Compound & Symmetry & Theory & Energy of formation [eV/atom] \\
\hline
GeSnO3 & Amm2 & DFT (PBE) & -1.23 \\